{"compound": "Ni5Al (10-10)", "space_group": "P-62m", "system": "3.7 Å thick layer", "method": "hybrid DFT (HSE06)", "remark": "doubtful: it includes the strain energy of another functional's geometry", "surface energy [J/m2]": 1.8}